Simulation summary

compound, space group, system, method, remark, surface formation energy [J/m^2]
Na4LiI5, Immm, "(100) surface, 6.7 Å film", optB88-vdW, doubtful: it includes the strain energy of another functional's geometry, 0.4